DFT results

Q: What does PBEsol give for La4BiSbSe2 [P2/m]?
A: The bulk modulus K is 65 GPa.

Task: estimate the PET-OMat-S (machine-learned potential) result for GdRhGa [Cmcm].
Answer: bulk modulus K 91 GPa

Task: estimate the PET-OMAD-S (machine-learned potential) result for Mg2Sc2Pt3 [R-3m].
Answer: bulk modulus K 102 GPa

Task: estimate the WC result for CaIn2Sb [P4/mmm].
Answer: bulk modulus K 40 GPa

Q: What does PBEsol give for Au2CuSn4 [R-3m]?
A: The bulk modulus K is 84 GPa.

Task: estimate the PET-OMat-S (machine-learned potential) result for CoPt6Sn [P4/mmm].
Answer: bulk modulus K 201 GPa

Q: What does PBEsol give for Pt [R-3m]?
A: The bulk modulus K is 285 GPa.
Measurements on Pt (Fm-3m) find a bulk modulus of 280 GPa (polycrystal, annealed, commercial purity).

Task: estimate the PET-OMat-S (machine-learned potential) result for NaLa2TlSe4 [P2/m].
Answer: bulk modulus K 33 GPa

Task: estimate the SevenNet-0 (machine-learned potential) result for MgLa2SiS6 [R-3].
Answer: bulk modulus K 61 GPa

Task: estimate the PET-OMAD-S (machine-learned potential) result for CdZn4Te5 [R-3m].
Answer: bulk modulus K 56 GPa

Task: estimate the r2SCAN result for Ti2Si [I4/mcm] (fixed Ti2Ge cell).
Answer: bulk modulus K 122 GPa

Q: What does PET-OMat-S (machine-learned potential) give for Ba5Se4Te [I4/m] (on the lattice of Sr5Se4Te)?
A: The bulk modulus K is 66 GPa.